Computed values

With HSE06, we obtain for Cr3Si-type PtMo3 (r2SCAN structure) (remark: the lattice has imaginary phonons at 295 K in one or more functionals) a mean Fermi velocity of 5.08 ×10⁵ m/s.
Calculations on V_O near the a-HfO2/a-InGaZnO4 interface (1.0 Å into the amorphous InGaZnO4 from interface 1, total charge 0, reaction: the O vacancy + H2 → 2 H on its cations) with r2SCAN (remark: one path at one site in one model; an end point may not be fully relaxed; only H's modes are counted; not checked against measurements) yield a zero-point correction to the forward barrier (with hydrogen) of -0.129 eV, a zero-point correction to the forward barrier (with deuterium) of -0.091 eV, a zero-point correction to the reverse barrier (with hydrogen) of -0.082 eV, a zero-point correction to the reverse barrier (with deuterium) of -0.058 eV, a zero-point correction to the reaction energy (with hydrogen) of -0.048 eV and a zero-point correction to the reaction energy (with deuterium) of -0.034 eV.
Calculations on monoclinic (P21/c) ZrO2 with Sn on 6.25% of the cation sites and uncompensated vacancies on 3.12% of the O sites (stress-free, one quasi-random Zr30Sn2O62 cell) with HSE06 on r2SCAN+rVV10 geometries (remark: not checked against measurements) yield an energy relative to the polar Pca21 phase of -36.7 meV per formula unit.
Calculations on the reaction AsH3(g) → AsH2* + H* (dissociative adsorption) at the two atoms of one dimer (bare Ge and bare Ge) on clean Ge(001)-2×1, strained by −1.5% in its plane (2.48 nm² cell) with transition-state theory on r2SCAN+rVV10 (remark: this method missed its lab check on barriers) yield a log10 of the rate of crossing the barrier in s⁻¹ (from the gas at 1 Torr, per free site, 300 °C) of 2.9, a log10 of the rate of crossing the barrier in s⁻¹ (from the gas at 1 Torr, per free site, 400 °C) of 2.8, a log10 of the rate of crossing the barrier in s⁻¹ (from the gas at 1 Torr, per free site, 500 °C) of 2.8, a log10 of the rate constant of crossing the barrier in s⁻¹ (from the adsorbed state, 300 °C) of 6.6, a log10 of the rate constant of crossing the barrier in s⁻¹ (from the adsorbed state, 400 °C) of 7.5 and a log10 of the rate constant of crossing the barrier in s⁻¹ (from the adsorbed state, 500 °C) of 8.1.
With ωB97M(2)//PBE0-D3(BJ), we obtain for the gas-phase reaction Ti(OtBu)4 + H2 → TiH(OtBu)3 + tBuOH (remark: not checked against measurements) a reaction enthalpy at 298 K of 147.4 kJ/mol.
Calculations on gaseous Sc(N(CH3)2)3 (10 Pa in 100 Pa of N2) with r2SCAN-D4//PBE0-D3(BJ) (remark: not checked against measurements) yield a log10 of the equilibrium fraction of formula units that are monomers (100 °C) of -10.0, a log10 of the equilibrium fraction of formula units that are monomers (200 °C) of -6.5, a log10 of the equilibrium fraction of formula units that are monomers (300 °C) of -4.2 and a log10 of the equilibrium fraction of formula units that are monomers (400 °C) of -2.6.
With r2SCAN, we obtain for an O atom (neighbours Ga at 1.99 Å (which has 5 O), In at 2.01 Å (4 O), Zn at 2.02 Å (4 O); 2.78 Å from the defect) at interstitial H (charge -1; as H on metal; nearest metals Zn at 1.6 Å, In at 2.5 Å, Zn at 2.7 Å, Zn at 3.0 Å and In at 3.1 Å) in underdense amorphous InGaZnO4 of density 4.75 g/cm³ (remark: not checked against measurements; a learned potential made the glass; usually not the lowest form at this charge; includes a lasting rearrangement of the glass; without the cell's charged background, about 0.2 eV higher per unit of positive charge; with the core hole its sign may differ) an initial-state O 1s binding-energy shift (relative to its element's mean in the defect-free film) of -0.71 eV and an initial-state O 1s binding-energy shift (relative to the same atom without the defect) of -0.72 eV.
With harmonic transition-state theory on optB88-vdW//rev-vdW-DF2, we obtain for NH2* + O* -> NH* + OH* on Ru (10-15) (remark: the same calculation in rev-vdW-DF2 missed its lab check on barriers) a log10 of the forward rate constant in s⁻¹ (200 °C, per site at unit coverages) of -2.0, a log10 of the forward rate constant in s⁻¹ (300 °C, per site at unit coverages) of 0.5, a log10 of the forward rate constant in s⁻¹ (400 °C, per site at unit coverages) of 2.3 and a log10 of the backward rate constant in s⁻¹ (300 °C, per site at unit coverages) of 3.6.
With transition-state theory on optB88-vdW//r2SCAN+rVV10, we obtain for tricarbonyl(cycloheptatriene)molybdenum adsorbed on a full inhibitor layer of bis(dimethylamino)dimethylsilane (bound by SiMe2(NMe2)2 + H* → SiC4H12N* + C2H7N; 1.8 per nm²), less one molecule per cell, on amorphous Al2O3 with 7.2 OH/nm² (1.11 nm² cell, gas at 10 Pa) (remark: not checked against measurements; one patch of a glass that a learned potential made; the slab has a lower form; with estimated vibrations) a log10 of the equilibrium fractional coverage by the intact molecule, ignoring reactions (250 °C) of -3.2.
Calculations on an isolated pair of neutral B and Si atoms (lowest electronic state found, head-on collision, by centre-of-mass energy) with scalar-relativistic MP2 (remark: not checked against measurements) yield a distance of closest approach (at 10 eV) of 1.178 Å, a distance of closest approach (at 30 eV) of 0.935 Å, a distance of closest approach (at 100 eV) of 0.647 Å, a distance of closest approach (at 300 eV) of 0.4468 Å, a distance of closest approach (at 1000 eV) of 0.2684 Å and a distance of closest approach (at 3000 eV) of 0.1447 Å.
With LDA on r2SCAN geometries, we obtain for slip by 1/2[1-10] on the (111) plane in cubic AlAs in F-43m, #216 (in the shuffle set, with 2×10²⁰ free electrons per cm³) (remark: not checked against measurements) a unstable stacking fault energy (relaxed only along the normal) of 1029 mJ/m².
With binary-encounter-Bethe (BEB) theory on Hartree-Fock orbitals with an ωB97M-V threshold, we obtain for gaseous tBu-dad (name: 1,4-di-tert-butyl-1,4-diazabutadiene) (remark: not checked against measurements) an electron energy at the peak of the ionization cross section of 78 eV.
Calculations on the intrinsic stacking fault on (111) in Ir in Fm-3m (under 3% compressive strain along the plane's normal, counting the work against that constant stress) with r2SCAN (remark: not checked against measurements) yield a fault energy of 436 mJ/m².
With RPBE + defect scattering theory, we obtain for cubic ScAl3 in Pm-3m, #221 (remark: not checked against measurements) a residual resistivity per at.% of excess Al (dilute limit, with Sc vacancy as the compensating defect) of 16.9 μΩ cm.
Calculations on the reaction Si-F + HCl → Si-Cl + HF of one molecule with one Si-F bond in fluorinated silica glass (SiOF) at 7 at.% F (simulated as Si36F8O68) (at one 1.58 Å bond picked for a low transition state, with the attacked Si bonded to F at 1.58, O at 1.61, O at 1.61 and O at 1.61 Å, and the leaving F to 1 Si) with rev-vdW-DF2 on r2SCAN+rVV10 geometries (remark: barely checked against measurements; the glass is a bond-switching model; probably about 0.2 eV too low, to judge by coupled cluster on molecules) yield a transition-state energy (relative to the free gas and the empty glass) of 1.35 eV and an activation barrier (from the molecule's lowest state beside the bond) of 1.69 eV.
Calculations on the gas-phase ion-pair formation e⁻ + In(NMe2)2 → In(NMe2)⁺ + NMe2⁻ + e⁻ with CCSD(T)//ωB97X-D3(BJ) (remark: not checked against measurements) yield a thermochemical threshold energy at 0 K of 7.08 eV.